tetragonal Rb5CoTeO2 [#123], substitutional barium impurity at the rubidium site (10-fold site), 1 out of 20 by DFT-HSE06 → substitution energy -0.4 eV
tetragonal SrHfO3 [#140], substitutional zirconium impurity at the strontium site, 1 out of 8 by DFT-HSE06 (remark: doubtful: it includes the strain energy of another functional's geometry) → substitution energy 4.3 eV
orthorhombic ordered Mg0.5Zn0.5O [#26], substitutional fluorine impurity at the oxygen site (next to 3 Mg and 1 Zn), 1 out of 16 by r2SCAN+D3(BJ) → substitution energy 0.8 eV
rhombohedral Sc3InO [#166], substitutional nitrogen impurity at the oxygen site, 1 out of 7 by DFT-r2SCAN → substitution energy 1.6 eV
monoclinic Sn5Ge3Si4 [#6], substitutional gallium impurity at the silicon site (next to 2 Ge and 2 Si), 1 out of 8 by DFT-PBEsol → substitution energy -0.2 eV
rhombohedral CdHg3SeTe3 [#160], substitutional bromine impurity at the selenium site, 1 out of 4 by BEEF-vdW (remark: doubtful: it includes the strain energy of another functional's geometry) → substitution energy -0.5 eV
Zr3N2S [P63/mmc], C substituting for S, 1 in 6 by DFT (LDA) (remark: doubtful: it includes the strain energy of another functional's geometry) → substitution energy 3.3 eV
trigonal NbS [#156], substitutional vanadium impurity at the niobium site, 1 out of 18 by PET-MAD-S 1.6 (machine-learned potential) → substitution energy 0.4 eV
trigonal Ca2LaSe3 [#164], substitutional phosphorus impurity at the selenium site (next to 3 Ca and 3 La), 1 out of 12 by AM05 (remark: doubtful: it includes the strain energy of another functional's geometry) → substitution energy 0.8 eV
L21 TiCo2Al, substitutional ruthenium impurity at the titanium site, 1 out of 8 by PET-OMat-S (machine-learned potential) → substitution energy 2.0 eV
rhombohedral Sc4IrPt2Zn [#166], substitutional zirconium impurity at the scandium site (8-fold site), 1 out of 16 by DFT-PBEsol → substitution energy 0.6 eV
orthorhombic Ti6AuGa5 [#71], substitutional tungsten impurity at the titanium site (next to 2 Au, 6 Ga and 4 Ti), 1 out of 18 by DFT-HSE06 (remark: doubtful: it includes the strain energy of another functional's geometry) → substitution energy 1.0 eV
tetragonal CoNi2Ga3 [#123], substitutional platinum impurity at the cobalt site, 1 out of 4 by MACE-MPA-0 (machine-learned potential) → substitution energy -0.2 eV
rhombohedral MnGa [#166], substitutional iron impurity at the manganese site (site 1 of 3), 1 out of 13 by DFT-PBEsol → substitution energy -0.2 eV
half-Heusler TaCoSn [#216], substitutional hafnium impurity at the tantalum site, 1 out of 8 by DFT-r2SCAN → substitution energy -0.2 eV
η2-AlCu [C2/m], Hg substituting for Al (next to 5 Al and 6 Cu), 1 in 15 by DFT-HSE06 → substitution energy 0.7 eV
ZnAl2O4 spinel, substitutional molybdenum impurity at the aluminum site, 1 out of 8 by r2SCAN+rVV10 → substitution energy 4.9 eV
YbZn11 [I41/amd], In substituting for Zn (site 1 of 3), 1 in 22 by OFR2 (remark: doubtful: it includes the strain energy of another functional's geometry) → substitution energy 0.3 eV
Ga2Te5 [I4/m], S substituting for Ga, 1 in 8 by DFT-HSE06 (remark: doubtful: it includes the strain energy of another functional's geometry) → substitution energy 2.9 eV
tetragonal TiNbAl2 [#123], substitutional hafnium impurity at the niobium site, 1 out of 8 by r2SCAN+SOC → substitution energy 0.1 eV
orthorhombic CsKMgPb [#40], substitutional barium impurity at the potassium site, 1 out of 8 by DFT-HSE06 → substitution energy -0.4 eV
monoclinic Ru3Cu8 [#12], substitutional cobalt impurity at the ruthenium site (next to 11 Cu and 1 Ru), 1 out of 9 by DFT-PBEsol → substitution energy -0.3 eV
monoclinic CdZn3S3Te [#8], substitutional bismuth impurity at the sulfur site (site 3 of 3), 1 out of 12 by DFT-r2SCAN → substitution energy 2.8 eV
Hf4SnC2Se [P-6m2], Cl substituting for Se, 1 in 4 by DFT-HSE06 (remark: doubtful) → substitution energy 1.0 eV